When gaseous SF5Br⁻ (doublet, anion of: bromopentafluorosulfur) is calculated with ωB97X-D3(BJ), the largest F–S–F bond angle is 173 deg.